| compound | symmetry | case | functional | specific surface energy [J/m^2] |
|---|---|---|---|---|
| monoclinic SnB2S4(010) surface | No. 14 | terminated by S over B | r²SCAN | 0.11 |